Computed values

Q: What does RPBE give for a substitutional Nb impurity in Ag (space group Fm-3m, no. 225) (remark: it's magnetic in only some functionals)?
A: The local magnetic moment of the Nb defect atom, positive when parallel to the cell's total moment is 1.47 μB.